With GGA-PBE, we obtain for monoclinic Al1 As1 Ga1 In2 Sb3 [Cm] an alloy formation enthalpy from the Cm parent compounds In$_2$GaAlSb$_4$ and In$_2$GaAlAs$_4$ of 3.452 meV atom⁻¹.